Formula  Symmetry  Case  Functional  Remark  Result
rhombohedral germanium selenide  -  -  rev-vdW-DF2  doubtful  hole effective mass m_h* harmonically averaged over directions 0.197 m₀
tetragonal LiCuS  No. 131  -  PBEsol+U  -  hole effective mass m_h* harmonically averaged over directions 0.333 m₀
monoclinic ordered Bi2Te0.5S1.5Se  No. 10  -  optB88-vdW  doubtful  hole effective mass m_h* harmonically averaged over directions 0.193 m₀
monoclinic TiZr2SiO8  No. 12  -  GGA-PBE  -  hole effective mass m_h* harmonically averaged over directions 2.075 m₀; frequency of the highest optical mode at Γ in the computed cell 785.7 cm-1
orthorhombic Cs5Rb6NaO12  No. 25  -  WC  -  hole effective mass m_h* harmonically averaged over directions 3.963 m₀
AgP2SbSe6  C2  -  GGA-PBE  doubtful  hole effective mass m_h* harmonically averaged over directions 1.181 m₀
orthorhombic Ba4AlFeNb2O12  No. 38  -  GGA-PBE  -  hole effective mass m_h* harmonically averaged over directions 1.414 m₀; highest spin magnetic moment among all atomic sites 3.938 μ_B; excess enthalpy over a mechanical mixture of Pmm2 Ba2FeNbO6 and Pmm2 Ba2AlNbO6 2.341 meV per atom
monoclinic ZrGeSi4N8  No. 6  -  r²SCAN  -  hole effective mass m_h* harmonically averaged over directions 1.329 m₀
orthorhombic ordered Ge0.5Si0.5O2  No. 31  -  GGA-PBEsol  -  hole effective mass m_h* harmonically averaged over directions 1.263 m₀
trigonal ZrV2O6H2  No. 164  -  LAK  doubtful  hole effective mass m_h* harmonically averaged over directions 2.304 m₀
tetragonal LaYScAlO6  No. 82  -  GGA-PBEsol  -  hole effective mass m_h* harmonically averaged over directions 1.105 m₀
CdScInSe4  P222  -  GGA-PBE  -  hole effective mass m_h* harmonically averaged over directions 1.282 m₀; polycrystalline shear modulus in the Voigt-Reuss-Hill approximation 11.16 GPa; Young's modulus (Voigt–Reuss–Hill average) 29.36 GPa; frequency of the highest optical mode at Γ in the computed cell 269.3 cm-1; excess enthalpy over a mechanical mixture of P-42m CdIn2Se4 and P-42m CdSc2Se4 12.97 meV per atom; Poisson's ratio (Hill) 0.316
MgCdGe2O6  R3  -  GGA-PBEsol  -  hole effective mass m_h* harmonically averaged over directions 2.132 m₀
SnGe3S2Se2  Pm  -  rVV10  -  hole effective mass m_h* harmonically averaged over directions 0.577 m₀
orthorhombic RuSeTe  No. 31  -  GGA-PBE  -  hole effective mass m_h* harmonically averaged over directions 0.582 m₀; polycrystalline shear modulus in the Voigt-Reuss-Hill approximation 72.02 GPa; Young's modulus (Voigt–Reuss–Hill average) 179.2 GPa; Poisson's ratio (Hill) 0.244; speed of sound (longitudinal, polycrystalline) 5.127 km s⁻¹
2H-MoTe2  P63/mmc  sheet, 3 layers  DFT-LDA  doubtful  hole effective mass m_h* harmonically averaged over directions 1.776 m₀
monoclinic ordered W0.5Mo0.5SeTe  No. 6  -  DFT-LDA  -  hole effective mass m_h* harmonically averaged over directions 1.105 m₀
β-lead(II) oxide  -  ultrathin sheet, 1 layer thick  r2SCAN+rVV10  -  hole effective mass m_h* harmonically averaged over directions 1.552 m₀
Al2Ga2PSb3  Amm2  -  DFT-LDA  doubtful: the gap is so narrow that the bands may be inverted  hole effective mass m_h* harmonically averaged over directions 0.114 m₀
SnGeSe2  Pmc21  sheet, 3 layers  DFT-LDA  -  hole effective mass m_h* harmonically averaged over directions 0.253 m₀
orthorhombic Si2CSn  No. 31  -  PBE+D3(BJ)  -  hole effective mass m_h* harmonically averaged over directions 0.244 m₀
trigonal Ba5Ta2Nb2O15  No. 164  -  GGA-PBE  -  hole effective mass m_h* harmonically averaged over directions 1.458 m₀
monoclinic Si5C3Ge2  No. 5  -  GGA-PBEsol  doubtful  hole effective mass m_h* harmonically averaged over directions 0.488 m₀
trigonal ordered SnS1.25Se0.75  No. 156  -  PBE+D3(BJ)  -  hole effective mass m_h* harmonically averaged over directions 0.760 m₀
monoclinic ordered W0.5Mo0.5Se1.75Te0.25  No. 6  -  PBE+D3(BJ)  -  hole effective mass m_h* harmonically averaged over directions 0.924 m₀
tetragonal ordered Mg0.5Zn0.5Te  No. 115  -  GLLB-SC  -  hole effective mass m_h* harmonically averaged over directions 0.339 m₀
tetragonal LiBaGaP2  No. 119  -  GGA-PBE  -  hole effective mass m_h* harmonically averaged over directions 0.272 m₀
Al4As3P  P-43m  -  RPBE  -  hole effective mass m_h* harmonically averaged over directions 0.261 m₀
2H-WSSe  -  ultrathin sheet, 1 layer thick  GGA-PBE  -  hole effective mass m_h* harmonically averaged over directions 0.458 m₀
monoclinic Mg2ZnCl6  No. 12  -  PBE+D3(BJ)  doubtful  hole effective mass m_h* harmonically averaged over directions 2.283 m₀
SiS2  P42/nmc  sheet, 2 layers  rSCAN  doubtful  hole effective mass m_h* harmonically averaged over directions 0.627 m₀
ZrNCl  R-3m  sheet, 2 layers  r2SCAN+rVV10  -  hole effective mass m_h* harmonically averaged over directions 1.411 m₀